Simulation summary

Calculations on ordered Ba₀.₅Sr₀.₅Cl₂ [R3̄m] with r2SCAN yield a theoretical electronic band gap of 5.9 eV.